crystal	symmetry	theory	result
DyTiSi	P4/nmm	r²SCAN	calculated density 6.43 g/cm^3; decomposition energy (negative if stable) -34 meV/atom; electronic DOS g(E<sub>F</sub>) 0.41 per eV per atom
Y3VO6	R-3	Boltzmann equation in r2SCAN+U+rVV10	proportion of κ<sub>lat</sub> due to intermode phonon tunnelling at room temperature (Boltzmann transport, r²SCAN+U) 12.00 %; average phonon linewidth-to-frequency ratio at room temperature from the Boltzmann transport equation with r2SCAN+U 2.40 %
monoclinic CrP<sub>2</sub>O<sub>7</sub>	P2<sub>1</sub>, monoclinic	Boltzmann equation in r2SCAN	relative coherence contribution to the lattice thermal conductivity at room temperature (BTE, r2SCAN) 8.19 %; mean fractional phonon linewidth at room temperature from r²SCAN Boltzmann transport calculations 1.58 %
(0001) trigonal Sb<sub>4</sub>AsTe<sub>7</sub> surface	P-3m1, trigonal	r2SCAN+rVV10	E<sub>surf</sub> 0.17 J/m2